[PBE] W3GeSi5 (space group Cm, monoclinic), Al_Si center (site 1 of 5), 1 in every 15 substituted: density of states within about 0.4 eV of the Fermi energy = 0.179 states/eV per atom